In the lab, Ag2MnSnS4 (Pmn21) shows a density of 4.574 g/cm³ (agmantinite, orthorhombic, calculated from X-ray cell). When Ag$_{2}$MnSnS$_{4}$ in Pmn2$_{1}$ is calculated with r2SCAN meta-GGA, the D$_{calc}$ is 4.55 g cm⁻³, the E$_{hull}$ (compound itself excluded from the hull) is 5 meV atom⁻¹ and the cohesive energy (E$_{coh}$) is 3.53 eV per atom.
In the lab, LiI (Fm-3m) shows a density of 4.1 g/cm³ and a cohesive energy of 2.78 eV per atom (six-coordinate structure). We ran r2SCAN meta-GGA on LiI in Fm-3m (no spin) and found that its D$_{calc}$ is 4.07 g cm⁻³ and its cohesive energy (E$_{coh}$) is 2.78 eV per atom.
When YNi$_{4}$O$_{8}$ in R-3m is calculated with r2SCAN meta-GGA, the D$_{calc}$ is 4.96 g cm⁻³, the cohesive energy (E$_{coh}$) is 5.03 eV per atom and the D(E$_{F}$) is 0.29 per eV per atom.
When LaAsP$_{4}$ in P2$_{1}$/m is calculated with r2SCAN+D4, the D$_{calc}$ is 4.12 g cm⁻³ and the E$_{hull}$ (compound itself excluded from the hull) is 8 meV atom⁻¹.
We ran r2SCAN meta-GGA on CaMnFeGe$_{2}$ in I-4m2 and found that its D$_{calc}$ is 5.47 g cm⁻³, its E$_{hull}$ (compound itself excluded from the hull) is 54 meV atom⁻¹, its cohesive energy (E$_{coh}$) is 3.93 eV per atom and its D(E$_{F}$) is 0.24 per eV per atom.
When Cr3AlC2 MAX phase in P63/mmc is calculated with GGA-PBEsol, the D$_{calc}$ is 5.70 g cm⁻³, the E$_{hull}$ (compound itself excluded from the hull) is 80 meV atom⁻¹ and the D(E$_{F}$) is 0.78 per eV per atom.
We ran r2SCAN meta-GGA on Tl$_{6}$TeO$_{12}$ in R-3 and found that its D$_{calc}$ is 9.91 g cm⁻³, its E$_{hull}$ (compound itself excluded from the hull) is -26 meV atom⁻¹ and its cohesive energy (E$_{coh}$) is 3.46 eV per atom.
When Sr$_{2}$P$_{2}$Se$_{6}$ in P2$_{1}$/c is calculated with r2SCAN meta-GGA, the D$_{calc}$ is 4.31 g cm⁻³, the E$_{hull}$ (compound itself excluded from the hull) is -146 meV atom⁻¹ and the cohesive energy (E$_{coh}$) is 3.69 eV per atom.
We ran r2SCAN meta-GGA on TiTa3C4 in Pm-3m and found that its D$_{calc}$ is 12.17 g cm⁻³, its E$_{hull}$ (compound itself excluded from the hull) is 1 meV atom⁻¹, its cohesive energy (E$_{coh}$) is 8.19 eV per atom and its D(E$_{F}$) is 0.29 per eV per atom.
When Cu$_{2}$GeTeSe$_{2}$ in Imm2 is calculated with r2SCAN meta-GGA, the D$_{calc}$ is 5.79 g cm⁻³, the E$_{hull}$ (compound itself excluded from the hull) is 11 meV atom⁻¹ and the cohesive energy (E$_{coh}$) is 3.40 eV per atom.
When Mg2SnSiN4 in I-42m is calculated with r2SCAN+rVV10, the D$_{calc}$ is 4.35 g cm⁻³, the E$_{hull}$ (compound itself excluded from the hull) is 72 meV atom⁻¹ and the cohesive energy (E$_{coh}$) is 4.81 eV per atom.
We ran r2SCAN meta-GGA on Na2Al2TeS3 in Fmm2 and found that its D$_{calc}$ is 2.90 g cm⁻³, its E$_{hull}$ (compound itself excluded from the hull) is 69 meV atom⁻¹ and its cohesive energy (E$_{coh}$) is 3.76 eV per atom.
When CsPO2F2 in Pnma is calculated with r2SCAN meta-GGA, the D$_{calc}$ is 3.39 g cm⁻³, the E$_{hull}$ (compound itself excluded from the hull) is -3 meV atom⁻¹ and the cohesive energy (E$_{coh}$) is 4.63 eV per atom.
When RbKS in F-43m is calculated with r2SCAN+rVV10, the D$_{calc}$ is 2.42 g cm⁻³, the E$_{hull}$ (compound itself excluded from the hull) is 33 meV atom⁻¹ and the cohesive energy (E$_{coh}$) is 2.85 eV per atom.
We ran r2SCAN+U on Cu$_{2}$VO$_{5}$ in P2$_{1}$/c and found that its D$_{calc}$ is 4.08 g cm⁻³ and its E$_{hull}$ (compound itself excluded from the hull) is 93 meV atom⁻¹.
We ran r2SCAN meta-GGA on Cu$_{2}$Cr$_{3}$SbS$_{8}$ in R-3m and found that its D$_{calc}$ is 4.36 g cm⁻³, its E$_{hull}$ (compound itself excluded from the hull) is -23 meV atom⁻¹, its cohesive energy (E$_{coh}$) is 3.94 eV per atom and its D(E$_{F}$) is 0.03 per eV per atom.
When Y3Ni6In2 in Im-3m is calculated with r2SCAN meta-GGA, the D$_{calc}$ is 7.45 g cm⁻³, the E$_{hull}$ (compound itself excluded from the hull) is 70 meV atom⁻¹, the cohesive energy (E$_{coh}$) is 4.48 eV per atom and the D(E$_{F}$) is 0.65 per eV per atom.
We ran r2SCAN+rVV10 on MgCd$_{2}$O$_{3}$ in Imm2 and found that its D$_{calc}$ is 5.68 g cm⁻³, its E$_{hull}$ (compound itself excluded from the hull) is 142 meV atom⁻¹ and its cohesive energy (E$_{coh}$) is 3.91 eV per atom.
When Sr$_{2}$AlO$_{4}$ in I4/mmm is calculated with r2SCAN meta-GGA, the D$_{calc}$ is 4.91 g cm⁻³, the E$_{hull}$ (compound itself excluded from the hull) is 60 meV atom⁻¹, the cohesive energy (E$_{coh}$) is 5.56 eV per atom and the D(E$_{F}$) is 0.32 per eV per atom.
When LaRhSb in Pnma is calculated with r2SCAN meta-GGA, the D$_{calc}$ is 8.56 g cm⁻³, the E$_{hull}$ (compound itself excluded from the hull) is -12 meV atom⁻¹, the cohesive energy (E$_{coh}$) is 5.07 eV per atom and the D(E$_{F}$) is 0.74 per eV per atom.
When Ca$_{5}$Zn$_{3}$ in I4/mcm is calculated with r2SCAN meta-GGA, the D$_{calc}$ is 2.80 g cm⁻³, the E$_{hull}$ (compound itself excluded from the hull) is -2 meV atom⁻¹, the cohesive energy (E$_{coh}$) is 2.05 eV per atom and the D(E$_{F}$) is 0.89 per eV per atom.
When Ti$_{5}$NbC$_{5}$ in Cm is calculated with r2SCAN meta-GGA, the D$_{calc}$ is 5.24 g cm⁻³, the E$_{hull}$ (compound itself excluded from the hull) is -18 meV atom⁻¹, the cohesive energy (E$_{coh}$) is 7.13 eV per atom and the D(E$_{F}$) is 0.31 per eV per atom.
When kesterite Cu$_{2}$BeSnS$_{4}$ is calculated with r2SCAN meta-GGA, the D$_{calc}$ is 4.32 g cm⁻³ and the E$_{hull}$ (compound itself excluded from the hull) is 16 meV atom⁻¹.
We ran DFT-LDA on ScAu2Al in Fm-3m and found that its D$_{calc}$ is 11.54 g cm⁻³, its E$_{hull}$ (compound itself excluded from the hull) is 8 meV atom⁻¹ and its D(E$_{F}$) is 0.46 per eV per atom.